Simulation summary

With Tersoff (force field), we obtain for orthorhombic ordered Ge$_{0.1}$Si$_{0.9}$ [Imm2] a Debye temperature from elastic wave velocities of 540.0 K.
With DFT (PBEsol), we obtain for monoclinic MgSc$_2$GeO$_6$ [P2$_1$/c] a Debye temperature from elastic wave velocities of 682.8 K.
With PET-OMAD-S (machine-learned potential), we obtain for SiSn [Fm-3m] a Debye temperature from elastic wave velocities of 269.7 K.
Calculations on trigonal ScGaAlN$_3$ [P3m1] with DFT (PBE) yield a Debye temperature from elastic wave velocities of 771.6 K.
With DFT (PBE), we obtain for orthorhombic ordered In$_{0.25}$Ga$_{0.75}$Sb [Amm2] a Debye temperature from elastic wave velocities of 225.2 K.
With DFT (PBEsol), we obtain for rhombohedral MgSnN$_2$ [R-3m] a Debye temperature from elastic wave velocities of 650.3 K.
With PET-OMAD-S (machine-learned potential), we obtain for rhombohedral In$_3$Al$_2$NP$_4$ [R3m] a Debye temperature from elastic wave velocities of 348.3 K.
Calculations on trigonal Al$_3$NP$_2$ [P3m1] with DFT (r2SCAN) yield a Debye temperature from elastic wave velocities of 598.2 K.